According to HSE06+D3, Tl7O2F3 (R3m) has a net magnetization of 0.00 μ_B/atom.

At the PBE level, YOs2P2 (I4/mmm) shows a net magnetization of 0.00 μ_B/atom.

At the HSEsol level, CuAlSnSe4 (P222) shows a net magnetization of 0.00 μ_B/atom.

According to r2SCAN, Li3Nb4O8 (P2/m) has a net magnetization of 0.00 μ_B/atom.

At the r2SCAN+D3 level, Cu3PSe3S (Pmn2_1) shows a net magnetization of 0.00 μ_B/atom.

At the r2SCAN level, TaMo3Be8 (P3m1) shows a net magnetization of 0.00 μ_B/atom.

According to r2SCAN, LuAuAl (Pnma) has a net magnetization of 0.00 μ_B/atom.

According to r2SCAN, LuPdGa (P-62m) has a net magnetization of 0.00 μ_B/atom.